Calculated properties

Within DFT-r2SCAN, Ca3Ru (R-3m) is found to have an E_f of 0.13 eV atom⁻¹.
Within DFT-r2SCAN, K4Ti5(CN2)10 (C2/m, monoclinic) is found to have an E_f of -0.49 eV atom⁻¹.
AlHfO2(BO3) (Cc, monoclinic) was studied in DFT-r2SCAN, where its E_f equals -3.24 eV atom⁻¹.
Ti2RuO6 (P-421m, tetragonal) was studied in DFT-r2SCAN, where its E_f equals -2.60 eV atom⁻¹.
Y2TiSnO6 (P21/m, monoclinic) was studied in r²SCAN+rVV10, where its E_f equals -3.29 eV atom⁻¹.
PtTiF4 (P21/m, monoclinic) was studied in r²SCAN+U, where its E_f equals -2.90 eV atom⁻¹.
In2MoO6 (P321) was studied in DFT-r2SCAN, where its E_f equals -1.92 eV atom⁻¹.
Within DFT-r2SCAN, Cs3Au3Bi2 (Ibam, orthorhombic) is found to have an E_f of -0.42 eV atom⁻¹.